Simulation summary

r2SCAN gives Sr3Ca3Pd4 in Amm2 an average Bader charge of Sr of 0.98 e, an average Bader charge of Ca of 1.30 e and an average Bader charge of Pd of -1.70 e. r2SCAN gives intermetallic PtCu$_7$Zn$_4$ in P$\bar{1}$, no. 2 an average Bader charge of Pt of -0.83 e, an average Bader charge of Cu of 0.00 e and an average Bader charge of Zn of 0.21 e. r2SCAN predicts that intermetallic WCo$_2$Pt in I$\bar{4}$m2, no. 119 has an average Bader charge of W of 0.93 e, an average Bader charge of Co of 0.08 e and an average Bader charge of Pt of -1.09 e. r2SCAN+rVV10 predicts that C$_{13}$H$_{12}$N$_2$O$_4$S$_2$ in P$\bar{1}$, no. 2 has an average Bader charge of C of 0.36 e, an average Bader charge of H of 0.07 e, an average Bader charge of O of -1.06 e, an average Bader charge of N of -0.91 e and an average Bader charge of S of 0.25 e. r2SCAN predicts that CuSnSeF in P4/nmm has an average Bader charge of Cu of 0.37 e, an average Bader charge of Sn of 1.35 e, an average Bader charge of Se of -0.90 e and an average Bader charge of F of -0.83 e. r2SCAN gives NaLiTiS3 in P21/m an average Bader charge of Na of 0.85 e, an average Bader charge of Li of 0.90 e, an average Bader charge of Ti of 1.88 e and an average Bader charge of S of -1.21 e. r2SCAN+rVV10 predicts that Y$_5$SnSe$_5$ (yttrium tin selenide) in C2/m, no. 12 has an average Bader charge of Y of 1.81 e, an average Bader charge of Sn of -1.97 e and an average Bader charge of Se of -1.42 e. r2SCAN gives LaTaIr in P4/nmm an average Bader charge of La of 1.25 e, an average Bader charge of Ta of 1.21 e and an average Bader charge of Ir of -2.46 e.